Crystal; Space group; System; Method; Remark; Result
IrCo; R-3m; -; revPBE; -; "density of states N(E) averaged over approximately EF ± 0.4 eV 1.296 states/eV per atom; largest single-site spin moment (m_max) 1.690 μB"
In2GaAsSb2; C2; C2 ordering, 56% unlike pairs; PBEsol; -; "density of states N(E) averaged over approximately EF ± 0.4 eV 0.505 states/eV per atom; configurational energy (Imm2 ordering taken as zero) 6.069 meV per atom"
SbBN2; Amm2; -; optB86b-vdW; -; density of states N(E) averaged over approximately EF ± 0.4 eV 0.401 states/eV per atom
Pb2Ge5Si5; P3m1; +0.8% equibiaxial strain in (0001); PBEsol; -; "density of states N(E) averaged over approximately EF ± 0.4 eV 0.117 states/eV per atom; E_strain 1.279 meV per atom; average in-plane stress (tensile positive) 1.067 GPa"
Ca2Au3Sb3O8; R32; at the lattice parameters of Sr2Au3Sb3O8; PBE; -; density of states N(E) averaged over approximately EF ± 0.4 eV 0.374 states/eV per atom
HfZrN2 (hafnium zirconium nitride); Pmmn; -; PBEsol; -; "density of states N(E) averaged over approximately EF ± 0.4 eV 0.252 states/eV per atom; configurational energy (P-6m2 ordering taken as zero) -1.033 meV per atom"
WTiSi2 (tungsten titanium silicide); Pm; under uniaxial strain of -0.8% in the [100] direction; PBEsol; -; "density of states N(E) averaged over approximately EF ± 0.4 eV 0.559 states/eV per atom; E_strain 1.083 meV per atom; uniaxial stress σ (positive in tension) -2.961 GPa"
NbW3Se8 (niobium tungsten selenide); Pmm2; -3% biaxial strain in (010), no Poisson relaxation; PBE+D3(BJ); doubtful; density of states N(E) averaged over approximately EF ± 0.4 eV 0.295 states/eV per atom
Mo3ReS8 (molybdenum rhenium sulfide); Imm2; at a pressure of 2 GPa; GFN1-xTB (tight binding); doubtful: it relaxed to a cell whose proportions differ from the given one's by over 8%; density of states N(E) averaged over approximately EF ± 0.4 eV 0.228 states/eV per atom
LiNiP (lithium nickel phosphide); Pnma; -; r2SCAN; -; density of states N(E) averaged over approximately EF ± 0.4 eV 0.420 states/eV per atom
Pt3IrSi4 (platinum iridium silicide); Cm; under uniaxial strain of -1% in the [001] direction; vdW-DF2; -; density of states N(E) averaged over approximately EF ± 0.4 eV 0.229 states/eV per atom
Ru-Ir compound Ru6Ir; P-3m1; at a pressure of 1.5 GPa; LDA; -; density of states N(E) averaged over approximately EF ± 0.4 eV 0.815 states/eV per atom
LuAl3C3 (lutetium aluminum carbide); P6_3/mmc; at the lattice parameters of ScAl3C3; PBEsol; -; density of states N(E) averaged over approximately EF ± 0.4 eV 0.045 states/eV per atom
HfPt3Te8 (hafnium platinum telluride); C2/m; -; PBEsol; -; density of states N(E) averaged over approximately EF ± 0.4 eV 0.416 states/eV per atom
NiAs-type NiTe; P63/mmc; -; PBEsol; doubtful; density of states N(E) averaged over approximately EF ± 0.4 eV 0.625 states/eV per atom
Nb-Al-Bi compound NbAlBi; Cc; at the lattice parameters of NbGaBi; PBE; -; density of states N(E) averaged over approximately EF ± 0.4 eV 0.601 states/eV per atom
HfWO4 (hafnium tungsten oxide); Pmn2_1; -1.2% equibiaxial strain in (001); LDA; -; density of states N(E) averaged over approximately EF ± 0.4 eV 0.330 states/eV per atom
Mn3SnO (manganese tin oxide); P-4m2; -; LAK; -; "density of states N(E) averaged over approximately EF ± 0.4 eV 0.304 states/eV per atom; largest single-site spin moment (m_max) 4.140 μB"
Ta2C; Pbcn; on the lattice of Mo2C; PBEsol; -; density of states N(E) averaged over approximately EF ± 0.4 eV 0.336 states/eV per atom
HfZrTi2Si8 (hafnium zirconium titanium silicide); Cm; at a pressure of 6 GPa; PBE; -; density of states N(E) averaged over approximately EF ± 0.4 eV 0.265 states/eV per atom
Ni2GeSi; P2_1/m; +2% biaxial strain in (001), no Poisson relaxation; PBEsol; -; "density of states N(E) averaged over approximately EF ± 0.4 eV 0.294 states/eV per atom; E_strain 11.31 meV per atom; average in-plane stress (tensile positive) 7.318 GPa"
TaNb3O8; Pmmm; -; PBEsol; -; density of states N(E) averaged over approximately EF ± 0.4 eV 0.463 states/eV per atom
Ga3N2P; P6_3mc; at a pressure of 1.5 GPa; PBEsol; -; density of states N(E) averaged over approximately EF ± 0.4 eV 0.067 states/eV per atom
TaVO5 (tantalum vanadium oxide); Cmmm; -; PBEsol; -; density of states N(E) averaged over approximately EF ± 0.4 eV 0.149 states/eV per atom